DFT results

* MnCl2(s) (R-3m), etch reaction MnCl2(s) + 2 N2H4(g) → MnCl2(N2H4)2(g): rev-vdW-DF2//r2SCAN+rVV10 (remark: only r2SCAN+rVV10 has a lab check's verdict) overall reaction energy, normalised to the number of atoms removed -0.24 eV
* interstitial Zn near the interface of amorphous HfO2 on amorphous InGaZn4O7, 0.5 Å into the amorphous HfO2 from interface 2, bonded to 5 O at charge +2: HISS (remark: one site in one model; shallow levels aren't counted) thermodynamically stable charge state for all Fermi levels in the gap of amorphous InGaZn4O7 2 e
* Ir (iridium) (Fm-3m), freestanding 3.11-nm-thick (111)-oriented thin film, slab of 14 atomic layers, ordered F adlayer (7.8 atoms/nm²) on the top surface, 300 K, transport along [1-21]: RPBE on rescaled r2SCAN geometries (remark: not checked against measurements) conductance per unit width in the ballistic limit (Fermi energy shifted by -0.2 eV) 60.2 G₀/nm, conductance per unit width in the ballistic limit (Fermi energy shifted by -0.1 eV) 60.1 G₀/nm, conductance per unit width in the ballistic limit (Fermi energy shifted by +0.1 eV) 60.1 G₀/nm, conductance per unit width in the ballistic limit (Fermi energy shifted by +0.2 eV) 60.2 G₀/nm
* Ru in the core of the Σ13 (320)[001] STGB in FCC Cu, taking the place of copper atoms, 4.34 solute atoms per square nanometre: LDA + Landauer transport (remark: the same calculation in r2SCAN missed its lab check on pure metals' clean boundaries; what a magnetic solute adds depends strongly on the functional; the functionals differ on the solute's moment; may not be converged; its magnetic state is unsure) additional specific resistance due to the solute 0.469 fΩ m², area-specific resistance 0.583 fΩ m², mean probability of electron backscattering at the interface 40.6 %, ballistic Landauer conductance per unit area 0.6957 ×10¹⁵ S/m²